Calculated properties

amorphous In-Ga-Zn oxide (In:Ga:Zn = 1:3:2), O atom (neighbours Ga at 1.89 Å (which has 3 O), Zn at 1.98 Å (4 O), Zn at 2.06 Å (5 O), Zn at 2.08 Å (5 O); 2.72 Å from the defect) at an O vacancy (charge 0; the missing O was bonded to 3 Ga; nearest metals Ga at 1.4 Å, Ga at 1.6 Å, Ga at 3.3 Å, Zn at 3.3 Å and Zn at 3.3 Å) | r²SCAN ΔSCF (remark: not checked against measurements; a learned potential made the glass) | ΔBE(O 1s) relative to the O mean in the defect-free film: -0.46 eV
(0001)-oriented wurtzite-phase ZnO, surface-hydroxylated to 5.6 bridging OH groups/nm², surface Zn atom (bonded to 4 O; 1.2 Å below the adsorbate-free surface's top heavy atom; one of 4 alike) beside reacted SiMe3Cl (split into C3H9Si (on O) and Cl (on Zn)), adsorption density 0.92 nm⁻² | r²SCAN ΔSCF on r²SCAN+rVV10 geometries (remark: its lab check passed, but had no case like this; the slab has an unscreened polarization field; the slab's own field lowers the top's lines by roughly 0.2 eV against the substrate's; its calibration, in a metal, may not carry over; other products may be lower) | BE(Zn 2p3/2) relative to E_vac of the surface prior to adsorption (single-line experimental calibration): 1024.50 eV
a-In-Zn-O (cation ratio In:Zn = 1:5), Zn atom (bonded to 4 O at 1.92 to 2.15 Å), defect-free, melt-quenched sample 1 | LAK on r²SCAN geometries (remark: such values missed their lab check; a learned potential made the glass) | zinc-67 quadrupolar coupling C_Q: 20.8 MHz
InGaZnO4 (amorphous, quench rate = 3 K/ps), O atom (bonded to 2 In and 1 Zn; 3.59 Å from the defect) at an O vacancy (charge 0; the missing O was bonded to 2 In and 1 Zn; nearest metals In at 1.8 Å, In at 1.9 Å, Zn at 2.0 Å, Ga at 3.0 Å and Zn at 3.4 Å) | r2SCAN meta-GGA (remark: not checked against measurements; a learned potential made the glass; with the core hole its sign may differ) | O 1s binding energy shift in the initial-state approximation, relative to the O mean in the pristine film: -0.55 eV | initial-state O 1s core-level binding energy shift relative to the same atom in the defect-free structure: -0.41 eV
beta-Si3N4, C replacing Si, q = -2, with off-site relaxation of the carbon atom | r2SCAN meta-GGA | C displacement from the ideal lattice site: 0.90 angstrom
polar orthorhombic (Pca21) HfO2, (001) film at +1% biaxial strain, lowest unconstrained path found for polarization reversal in 32 formula units | r2SCAN meta-GGA (remark: not checked against measurements) | activation barrier for ferroelectric switching: 41.4 meV per formula unit
the reaction BH* → B* + H* on Ru(0001) | harmonic transition-state theory on optB88-vdW//rev-vdW-DF2 (remark: the same calculation in rev-vdW-DF2 missed its lab check on barriers) | decadic logarithm of the forward rate coefficient in s⁻¹ at 200 °C: 9.5 | decadic logarithm of the forward rate coefficient in s⁻¹ at 300 °C: 10.1 | decadic logarithm of the forward rate coefficient in s⁻¹ at 400 °C: 10.5 | log10(k_rev/s⁻¹) at 300 °C, per site at unit coverages: 10.2
gas-phase reaction SiCl3N(C(CH3)(NCH3))(CH3) → SiCl3NC(CH3)(NCH3) + CH3 | PBE0-D3(BJ) (remark: not checked against measurements) | molar reaction enthalpy at 298 K: 355.1 kJ mol⁻¹ | reaction entropy at 298 K and 1 bar: 185 J/(mol K)
shorted ferroelectric capacitor with P4mm BaTiO3(001) meeting the terminal Ru plane of RuAl(001) at both interfaces, 16 cation planes thick, ending in TiO2 below and BaO above, CsCl-type RuAl strained to fit the film, abrupt single-domain model, polarized away from the top interface, planes counted from the interface that the polarization points away from | r²SCAN+rVV10 (remark: not checked against measurements; the electrode is strained by up to 5.9%) | g(E_F) for cation layer 7: 0.00068 per eV per cation | g(E_F) for cation layer 8: 0.047 per eV per cation | g(E_F) for cation layer 9: 0.00058 per eV per cation | g(E_F) for cation layer 10: 0.041 per eV per cation | g(E_F) for cation layer 11: 0.00056 per eV per cation | g(E_F) for cation layer 12: 0.044 per eV per cation
aqueous oxidation of the Si-Si bond of SiH(OSiH3)2-SiH3 (a cluster model of silicon's native oxide) by H2O2, reactants plus 3 explicit H2O, etchant conc. 1 M, multistep oxidative route | ωB97M-V/C-PCM//B3LYP-D4 (remark: this method missed its lab check; in ωB97M-V/SMD it lies below a neighboring minimum, so is no barrier from that side) | G(TS1) − G(separated reactants) for Si–O bond formation with H transfer at 25 °C: 68.8 kJ mol⁻¹
otherwise H-covered Ge(110), reaction Si2H5* → SiH* + SiH4(g) (elimination from an adsorbed fragment; the group's SiH3 leaves with one of its own H atoms) at two bonded surface atoms (Ge-Si2H5 and Ge-H), 1.36 nm² cell | r²SCAN+rVV10 (remark: not checked against measurements) | reaction energy with products at infinite separation: 1.99 eV | reaction energy to the adsorbed products, before desorption: 1.77 eV | energy required to desorb the gaseous product: 0.22 eV
a-Ta2O5 slab with 4.7 surface OH per nm², reaction O-H* + Ru(EtCp)2 → O-Ru(EtCp)* + EtCpH (Ru(EtCp)2 = bis(ethylcyclopentadienyl)ruthenium) at a full inhibitor layer of butanethiol (bound by BuSH + OH* → C4H9S* + H2O; 3.1 per nm²), A = 1.27 nm², P = 10 Pa | transition-state theory on HSE06-D3(BJ)//r²SCAN+rVV10 (remark: not checked against measurements; from a constrained structure, not a true saddle; one patch of a glass that a learned potential made; the separated products may be too high; the slab has a lower form; with estimated vibrations) | log10 of the net rate per site in s⁻¹ at 150 °C, for this reaction in the absence of competing ones: -13.3 | log10 of the net rate per site in s⁻¹ at 250 °C, for this reaction in the absence of competing ones: -11.1 | log10 of the net rate per site in s⁻¹ at 350 °C, for this reaction in the absence of competing ones: -9.6
Mo/N-terminated β-Mo2N(001) with adsorbed MoO(H2O)N | rev-vdW-DF2 | sum of net atomic Bader charges over the adsorbate: -0.83 e | change in work function due to adsorption of one adsorbate per 1.08 nm²: -0.39 eV | upper end of the adsorbate's harmonic vibrational spectrum: 3604 1/cm
a-SiO2 slab with 4.1 surface OH per nm², reaction [C4H12NSi]* + Ru(acac)2(CO)2 → [C4H12NSi]Ru(acac)2(CO)* + CO (Ru(acac)2(CO)2 = bis(acetylacetonato)dicarbonylruthenium) at a full inhibitor layer of bis(dimethylamino)dimethylsilane (bound by SiMe2(NMe2)2 + H* → SiC4H12N* + C2H7N; 2.1 per nm²), less one molecule per cell,, A = 1.45 nm², P = 10 Pa | transition-state theory on rev-vdW-DF2//r²SCAN+rVV10 (remark: not checked against measurements; one patch of a glass that a learned potential made; the reference layer relaxed to a lower form; the slab has a lower form; with estimated vibrations) | lg(k/s⁻¹) for the reaction starting from the adsorbed state, 250 °C: -10.8
gaseous SO2Cl, name: chlorodioxosulfur | ωB97X-D3(BJ) | S partial atomic charge (Hirshfeld): 0.49 e | Hirshfeld charge on each O atom: -0.23 e | Cl partial atomic charge (Hirshfeld): -0.02 e | Hirshfeld spin on S: 0.38 | unpaired spin population on each oxygen from Hirshfeld analysis: 0.20 | Hirshfeld spin on Cl: 0.22
single Ta atom on freestanding 1H-WS2 monolayer with two adjacent S column vacancies (four S atoms missing), saddle-point geometry for through-sheet diffusion | r²SCAN+rVV10 | energy cost of deforming the sheet: 4.50 eV
gaseous SeI3⁺, cation of: selenium triiodide | ωB97M-V//ωB97X-D3(BJ) | multiplicity of the electronic ground state: 1
S at the Mo(001)/TiN(001) coincidence interface, 1 solute per 0.79 nm², 8:9 surface unit cell match, twist angle 45°, TiN strain -0.7% and -0.7% | r2SCAN meta-GGA (remark: not checked against measurements; an idealized interface, with no sites tried inside the TiN) | ΔE_seg (free surface) for a solute moving from a bulk Mo substitutional site onto the TiN fracture surface, negative if bound: -2.53 eV
methylated silica glass (SiCOH) with three Si atoms per methyl group (simulation cell Si30C10O55H30), reaction Si-O + HCl → Si-Cl + H-O of one molecule with one Si-O bond, one bond chosen for a low TS, 1.65 Å long, coordination 3 O + 1 C at the attacked Si and 2 Si at the leaving O, angle at that O 122° | r²SCAN on r²SCAN+rVV10 geometries (remark: not checked against measurements; the glass is a bond-switching model) | initial-state energy (molecule next to the bond) referenced to the free gas and the bare glass: -0.22 eV
vapor-phase HCl addition to RuOF4 producing Ru(OH)ClF4 | PBE0-D3(BJ)//ωB97X-D3(BJ) (remark: not checked against measurements; spin-contaminated) | ΔH of reaction at 298 K: 26.3 kJ mol⁻¹
reactant-side complex (gas-phase protolysis, PtCl2(CO)2 + CH3OH → Pt(CH3O)Cl(CO)2 + HCl), 2S+1 = 1 | ωB97X-D3(BJ) | Pt-Cl internuclear distance for the bond broken in going from reactants to products: 2.30 angstrom | Pt–Cl Mayer BO (bond cleaved in the reaction): 0.77 | H-O internuclear distance for the bond broken in going from reactants to products: 0.97 angstrom | H–O Mayer BO (bond cleaved in the reaction): 0.95 | Pt–O distance (bond formed in the reaction): 3.26 angstrom | MBO of the Pt–O bond that forms in the reaction: 0.05
V_O near the a-Al2O3/a-In3GaZn2O8 interface, 0.4 Å into the amorphous In3GaZn2O8 from interface 1, total charge +2, reaction: H in the O vacancy + H on a nearby anion → the vacancy + H2 | HISS (remark: one path at one site in one model; not checked against measurements) | forward activation energy: 1.27 eV | E_TS − E_FS: 0.60 eV | energy difference between final and initial states, E_f − E_i: 0.67 eV
Mo(110), with half a layer of O in threefold hollows (2×1), In atom (in CH3In; bonded to C, and to 3 Mo of the surface) of reacted InMe3 (split into CH3In (on Mo) and 2 × CH3 (on Mo)), coverage 0.89 per nm² | r²SCAN+rVV10 (remark: other products may be lower) | length of the In–C bond: 2.14 angstrom | shortest In–Mo bond length to the surface: 2.84 angstrom | maximum bond length r_max(In–Mo_surf): 3.06 angstrom | height above the topmost non-hydrogen atom of the adsorbate-free surface: 1.3 angstrom
the gas-phase dissociation SiH2ClI → SiHClI + H | ωB97M-V//ωB97X-D3(BJ) (remark: not checked against measurements) | bond strength (BDE, 0 K): 3.80 eV